Calculated properties

| Compound | Symmetry | Method | Remark | Formation energy per atom [eV/atom] |
|---|---|---|---|---|
| Cs2Ag2HfS4 | C222 | HSE06 | - | -1.2 |
| Pb₃HgSnTe₅ | R3m | r2SCAN | - | -0.4 |
| MgCd3S2Se2 | R3m | MACE-MPA-0 (machine-learned potential) | - | -0.8 |
| HfIn₃N₄ | Pm-3m | PET-OMAD-S (machine-learned potential) | - | -0.3 |
| ordered Cs₀.₇₅Rb₀.₂₅Cl | Cmmm | r2SCAN | - | -2.2 |
| HfPdCuIn | F-43m | r²SCAN-L | - | -0.4 |
| RbCdSb | P6₃/mmc | PBEsol | - | -0.4 |
| MgZn₄S₃Te₂ | Imm2 | HSE06 | - | -0.9 |
| La₇Tl | Fm-3m | mBEEF | - | -0.1 |
| TaZrWMo | P4mm | HSE06 | - | 0.1 |
| SiGe3S4Se4 | P1 | r²SCAN+D3(BJ) | - | -0.4 |
| Sc3GeS2 | P-3m1 | HSE06 | - | -1.7 |
| NbOClBr₂ | C2 | PBEsol | doubtful: it includes the strain energy of another functional's geometry | -1.6 |
| Nb₃WS₈ | C2/m | r²SCAN+D3(BJ) | - | -1.1 |
| Ta₃Cr₅ | P4/mmm | PBEsol | - | 0.0 |
| ordered Sn₀.₅Ge₀.₂₅Si₀.₂₅ | P-6m2 | TM | - | 0.1 |
| NaRbTa₂S₄ | P-3m1 | r2SCAN | - | -1.3 |
| MoCo₂B₂ | I4/mmm | r2SCAN | - | -0.2 |
| Pt₈NiAu | P4/m | r2SCAN | - | 0.0 |
| AuAlSeS | P2 | HSE06 | - | -0.7 |
| Mg2ZnNi | P4/mmm | PET-OMat-S (machine-learned potential) | - | -0.1 |
| Ni₃Ga₂Zn | P-3m1 | SevenNet-0 (machine-learned potential) | - | -0.4 |
| Rh3Al | I4/mmm | MS-PBEl | - | -0.5 |
| AgCuAl₄ | P4/mmm | LDA | - | -0.2 |